{"formula": "amorphous HfO2 with 6.7 OH/nm²", "case": "reaction C6H9* + H2O → BuCCH + OH* at a full inhibitor layer of 1-hexyne (bound by BuCCH + OH* → C6H9* + H2O; 5.0 per nm²), 1.19 nm² supercell, gas pressure 10 Pa", "xc": "transition-state theory on r²SCAN+rVV10", "remark": "this method missed its lab check on layers' densities and losses; one patch of a glass that a learned potential made; other bonds change too; the loss may only thin the layer; the reference surface relaxed to a lower form", "log10(net TOF / s⁻¹) at 150 °C, without competing reactions": 4.2, "log10(net TOF / s⁻¹) at 250 °C, without competing reactions": 3.7, "log10(net TOF / s⁻¹) at 350 °C, without competing reactions": 3.3, "log10(net TOF / s⁻¹) at 450 °C, without competing reactions": 3.0}